{"compound": "(O2)_i in amorphous In–Ga–Zn–O (In:Ga:Zn = 1:3:2)", "system": "at a site beside a void where it rests at charge 0 as a triplet O2 molecule, with O bonded to In at 2.39 Å, and O bonded to Zn at 2.41 Å", "method": "DD-PBE0", "remark": "a learned potential made the glass; not checked against measurements, and a related check on crystals missed; one site in one model", "(2−/0) level's depth below the conduction band minimum [eV]": 1.54, "(−/0) level's depth below the conduction band minimum [eV]": 1.75, "(2−/−) level's depth below the conduction band minimum [eV]": 1.32}
{"compound": "interstitial O2 in amorphous In-Zn-O (In:Zn = 1:3)", "system": "at a site beside a void where it rests at charge 0 as a triplet O2 molecule, with O bonded to Zn at 2.23 Å, and O bonded to In at 2.48 Å", "method": "HSE06 (relaxed in HSE06)", "remark": "a learned potential made the glass; not checked against measurements, and a related check on crystals missed; one site in one model", "(2−/0) level's depth below the conduction band minimum [eV]": 0.67, "(−/0) level's depth below the conduction band minimum [eV]": 1.15, "(2−/−) level's depth below the conduction band minimum [eV]": 0.19}
{"compound": "an O vacancy in amorphous InGaZnO4 of low density (5.53 g/cm³)", "system": "mean over samples", "method": "DD-PBE0", "remark": "a learned potential made the glass; not checked against measurements", "(+2/0) charge transition level below the conduction band minimum, between the most stable site of each charge state [eV]": 0.46}
{"compound": "self-trapped holes (a peroxide at charge +2) in amorphous In-Ga-Zn oxide (In:Ga:Zn = 10:1:1)", "system": "on atoms within a few Å of an O site at the top of the valence band, originally bonded to Ga at 1.89 Å, In at 2.10 Å, In at 2.25 Å, In at 2.38 Å", "method": "r²SCAN", "remark": "a learned potential made the glass; not checked against measurements, and a related check on crystals missed; one site in one model; includes a lasting rearrangement of the glass", "(0/2+) level's depth below the conduction band minimum [eV]": 1.03, "(0/2+) level relative to the valence band maximum [eV]": 0.10}
{"compound": "N_O in amorphous In-Ga oxide (In:Ga = 1:1)", "system": "in place of an O atom that had three In nearest neighbors at 2.05, 2.06 and 2.09 Å", "method": "r²SCAN", "remark": "a learned potential made the glass; not checked against measurements, and a related check on crystals missed; a single hole may be bound too weakly; one site in one model", "(0/+) level's depth below the conduction band minimum [eV]": 0.14, "(−/0) level's depth below the conduction band minimum [eV]": 0.18, "(0/+) level relative to the valence band maximum [eV]": 1.28, "(−/0) level relative to the valence band maximum [eV]": 1.24}
{"compound": "interstitial O in amorphous In-Zn-O with an In/Zn atomic ratio of 1/1", "system": "site that forms a peroxide in charge state 0, with one O bonded to Zn at 2.12 Å and In at 2.19 Å and the other to In at 2.25, 2.34 and 2.55 Å", "method": "HSE06 (relaxed in HSE06)", "remark": "a learned potential made the glass; not checked against measurements, and a related check on crystals missed; one site in one model; includes a lasting rearrangement of the glass", "(−/0) level's depth below the conduction band minimum [eV]": -0.12, "(2−/−) level's depth below the conduction band minimum [eV]": 0.92, "(2−/0) level relative to the valence band maximum [eV]": 1.60, "(−/0) level relative to the valence band maximum [eV]": 2.12, "(2−/−) level relative to the valence band maximum [eV]": 1.09}
{"compound": "single N-for-O substitution in an amorphous oxide with cation composition In:Ga:Zn = 1:4:1", "system": "at the oxygen site bound to gallium at 1.81 and 1.87 Å and to zinc at 1.94 Å before defect formation", "method": "HSE06", "remark": "a learned potential made the glass; not checked against measurements, and a related check on crystals missed; a single hole may be bound too weakly; one site in one model", "(0/+) level's depth below the conduction band minimum [eV]": 1.21, "(−/0) level's depth below the conduction band minimum [eV]": 1.07, "(0/+) level relative to the valence band maximum [eV]": 1.81, "(−/0) level relative to the valence band maximum [eV]": 1.95}
{"compound": "amorphous indium gallium zinc oxide (In:Ga:Zn = 2:1:3 in atomic ratio) with interstitial oxygen", "system": "at a site where it rests at charge 0 as a peroxide ion, with O bonded to Zn at 1.99 Å, Zn at 2.01 Å, Zn at 2.41 Å, and O bonded to Zn at 2.05 Å, Zn at 2.18 Å, In at 2.27 Å", "method": "HSE06 (relaxed in HSE06)", "remark": "a learned potential made the glass; not checked against measurements, and a related check on crystals missed; the RPA puts such levels lower in energy; one site in one model; includes a lasting rearrangement of the glass", "(2−/0) level's depth below the conduction band minimum [eV]": 0.56}
{"compound": "F on O's site in amorphous Ga-Zn oxide (Ga:Zn = 5:1)", "system": "at an O site originally bonded to Ga at 1.90 Å, Ga at 1.92 Å, Zn at 2.01 Å, Zn at 2.12 Å", "method": "r²SCAN", "remark": "a learned potential made the glass; not checked against measurements; one site in one model", "(−/+) level's depth below the conduction band minimum [eV]": -0.38}
{"compound": "oxygen interstitial (O_i) in amorphous Ga2O3", "system": "at the position where it settles into a peroxide moiety at charge 0, one O bridging Ga atoms at 1.97 and 1.98 Å, the other bridging Ga atoms at 1.94 and 1.95 Å", "method": "HISS", "remark": "a learned potential made the glass; not checked against measurements, and a related check on crystals missed; a single hole may be bound too weakly; one site in one model", "(−/0) level's depth below the conduction band minimum [eV]": 1.58, "(2−/−) level's depth below the conduction band minimum [eV]": 2.29, "(−/0) level relative to the valence band maximum [eV]": 3.07, "(2−/−) level relative to the valence band maximum [eV]": 2.35}
{"compound": "N_O in amorphous In-Ga oxide (In:Ga = 1:5)", "system": "on the site of a host O formerly bound to Ga (1.89 Å), Ga (1.93 Å), Ga (2.06 Å) and Ga (2.28 Å)", "method": "r²SCAN", "remark": "a learned potential made the glass; not checked against measurements, and a related check on crystals missed; the RPA puts such levels lower in energy; one site in one model; includes a lasting rearrangement of the glass", "(−/+) level's depth below the conduction band minimum [eV]": 1.23}
{"compound": "H_O in a-InZnO (In:Zn = 2:1)", "system": "mean of the values at the individual sites", "method": "DD-PBE0", "remark": "a learned potential made the glass; not checked against measurements; leaves out sites that trap nothing, so probably too deep for the whole film; some of its traps are shallow in r2SCAN, and may ionise in a larger cell", "(−/+) level's depth below the conduction band minimum [eV]": -0.81, "CTL (+1/-1) depth from the CBM, including any downhill hop at each charge [eV]": -1.00}